First-principles data

According to r2SCAN+rVV10, the band of the bend of OH bonded to Hf and Si (mixed with the Si-O stretch of OH bonded to Si; bend of OH bonded to Si; the higher in wavenumber of 2 such; 2 modes per cell) at the reacting site before the step Hf-O-H* + TiCl4 → Hf-O-TiCl3* + HCl (earlier: HfCl4 binds at O-H and loses Cl as HCl, then H2O replaces the grafted group's Cl with OH, releasing HCl (three times)) on α-cristobalite SiO2(101) slab bearing 4.9 single silanols (≡Si-OH) per square nanometer of surface (cell area 1.6 nm²) (remark: such values missed their lab check in r2SCAN+rVV10) has an intensity-weighted mean harmonic frequency of 1003 1/cm.